| Crystal | Symmetry | Method | Result |
|---|---|---|---|
| Au5As | P4/mmm | r2SCAN meta-GGA | average Au Bader charge -0.02 e; average As Bader charge 0.12 e |
| SrCaGa2Si2 | P63/mmc | r2SCAN meta-GGA | average Sr Bader charge 1.35 e; average Ca Bader charge 1.36 e; average Ga Bader charge -0.43 e; average Si Bader charge -0.92 e |
| rhombohedral BaCa2MgAg4 | R-3m | r2SCAN meta-GGA | average Ba Bader charge 1.21 e; average Ca Bader charge 1.34 e; average Mg Bader charge 1.32 e; average Ag Bader charge -1.30 e |
| RbNaTiF6 | P312 | r2SCAN meta-GGA | average Rb Bader charge 0.94 e; average Na Bader charge 0.91 e; average Ti Bader charge 2.54 e; average F Bader charge -0.73 e |
| Mg4GeSi | P4/mmm | r2SCAN meta-GGA | average Mg Bader charge 1.55 e; average Ge Bader charge -3.08 e; average Si Bader charge -3.13 e |
| tetragonal FrKS | P4/nmm | r²SCAN+rVV10 | average Fr Bader charge 0.75 e; average K Bader charge 0.76 e; average S Bader charge -1.51 e |
| monoclinic VSF3 | P21/c | r²SCAN+U | average V Bader charge 2.06 e; average S Bader charge 0.07 e; average F Bader charge -0.71 e |
| tetragonal RbAgH2 | I-42d | r2SCAN meta-GGA | average Rb Bader charge 0.78 e; average Ag Bader charge 0.02 e; average H Bader charge -0.40 e |
| monoclinic ZrVO4 | C2/m | r²SCAN+U | average Zr Bader charge 2.68 e; average V Bader charge 2.21 e; average O Bader charge -1.22 e |
| MgFe6Sn6 | P6/mmm | r2SCAN meta-GGA | average Mg Bader charge 1.61 e; average Fe Bader charge 0.01 e; average Sn Bader charge -0.28 e |
| CrN | P-6m2 | r2SCAN meta-GGA | average Cr Bader charge 1.42 e; average N Bader charge -1.42 e |
| orthorhombic TaIr2Zn | Pmmm | r2SCAN meta-GGA | average Ta Bader charge 1.61 e; average Ir Bader charge -1.04 e; average Zn Bader charge 0.48 e |
| NdSBr | P21/c | r²SCAN+rVV10 | average Nd Bader charge 2.00 e; average S Bader charge -1.27 e; average Br Bader charge -0.73 e |
| orthorhombic GeS | Pmma | r²SCAN+rVV10 | average Ge Bader charge 0.73 e; average S Bader charge -0.73 e |
| Pd2GeSb | P21/c | r2SCAN meta-GGA | average Pd Bader charge -0.37 e; average Ge Bader charge 0.35 e; average Sb Bader charge 0.39 e |
| Ba2MgAu4Al3 | P-4m2 | r2SCAN meta-GGA | average Ba Bader charge 1.27 e; average Mg Bader charge 1.48 e; average Au Bader charge -2.01 e; average Al Bader charge 1.34 e |
| cubic HfPtCu4 | F-43m | r2SCAN meta-GGA | average Hf Bader charge 1.81 e; average Pt Bader charge -1.11 e; average Cu Bader charge -0.17 e |
| triclinic Mn3Cr2V(PO4)6 | P1 | r²SCAN+U | average Mn Bader charge 1.86 e; average Cr Bader charge 2.00 e; average V Bader charge 2.28 e; average P Bader charge 3.89 e; average O Bader charge -1.47 e |
| hexagonal RuIrB2 | P-6m2 | r2SCAN meta-GGA | average Ru Bader charge 0.05 e; average Ir Bader charge -0.30 e; average B Bader charge 0.13 e |
| MgCuAg14 | Amm2 | r2SCAN meta-GGA | average Mg Bader charge 1.56 e; average Cu Bader charge -0.11 e; average Ag Bader charge -0.10 e |
| tetragonal K2BeSnS4 | I-4 | r²SCAN+rVV10 | average K Bader charge 0.82 e; average Be Bader charge 1.68 e; average Sn Bader charge 1.54 e; average S Bader charge -1.22 e |
| hexagonal La3RhIn3Ge2 | P-62m | r2SCAN meta-GGA | average La Bader charge 1.39 e; average Rh Bader charge -1.21 e; average In Bader charge -0.07 e; average Ge Bader charge -1.38 e |
| monoclinic CsBaSiO3(OH) | P21 | r2SCAN meta-GGA | average Cs Bader charge 0.85 e; average Ba Bader charge 1.63 e; average H Bader charge 0.63 e; average Si Bader charge 3.29 e; average O Bader charge -1.60 e |
| trigonal Sr10O(PO4)6 | P3 | r2SCAN meta-GGA | average Sr Bader charge 1.67 e; average P Bader charge 3.86 e; average O Bader charge -1.59 e |
| monoclinic Li2HgS2 | C2/m | r2SCAN meta-GGA | average Li Bader charge 0.89 e; average Hg Bader charge 0.49 e; average S Bader charge -1.13 e |
| BaYCuTe3 | Cmcm | r²SCAN+rVV10 | average Ba Bader charge 1.41 e; average Y Bader charge 1.85 e; average Cu Bader charge 0.16 e; average Te Bader charge -1.14 e |
| tetragonal Gd2ReO5 | P4/n | r2SCAN meta-GGA | average Gd Bader charge 2.20 e; average Re Bader charge 1.95 e; average O Bader charge -1.27 e |
| ZrPdAl | P-62m | r2SCAN meta-GGA | average Zr Bader charge 1.61 e; average Pd Bader charge -2.62 e; average Al Bader charge 1.01 e |
| FrAcO2 | P63/mmc | r2SCAN meta-GGA | average Fr Bader charge 0.79 e; average Ac Bader charge 2.18 e; average O Bader charge -1.49 e |
| MgPt6Ga8 | R-3 | r2SCAN meta-GGA | average Mg Bader charge 1.63 e; average Pt Bader charge -1.25 e; average Ga Bader charge 0.73 e |
| tetragonal Ba2AuScO4 | P4/mmm | r2SCAN meta-GGA | average Ba Bader charge 1.54 e; average Au Bader charge 0.17 e; average Sc Bader charge 2.07 e; average O Bader charge -1.33 e |
| Y5PSe4 | I4/mmm | r2SCAN meta-GGA | average Y Bader charge 1.72 e; average P Bader charge -2.10 e; average Se Bader charge -1.62 e |